Computed values

bare W(110) versus amorphous Si3N4 with 4.3 NH2 and 4.3 NH per nm², initial uptake of tetrakis(dimethylamido)hafnium after the inhibitor trimethylamine (100 Pa; a layer with a one-molecule gap in each cell wherever it stays), precursor at 10 Pa by transition-state theory on r²SCAN+rVV10 (no better than guessing on published processes) (remark: this method missed its lab check on sticking probabilities; first steps on ideal surfaces, not a film's selectivity; one patch of a glass that a learned potential made; the slab has a lower form; this approach missed its lab check on selectivity) -> decadic logarithm of the uptake rate ratio r(W(110))/r(Si₃N₄) at 150 °C -8.2, decadic logarithm of the uptake rate ratio r(W(110))/r(Si₃N₄) at 250 °C -7.0, decadic logarithm of the uptake rate ratio r(W(110))/r(Si₃N₄) at 350 °C -6.0